First-principles data

CdTi8B14Sb (space group P3m1)
functional: DFT-r2SCAN
density: 5.30 g/cm³
energy above competing phases: 48 meV/atom
cohesive energy: 6.30 eV/atom
states at Fermi level: 0.24 per eV per atom

Sc3B2CHF (space group P3m1)
functional: DFT-r2SCAN
energy of formation: -1.3 eV/atom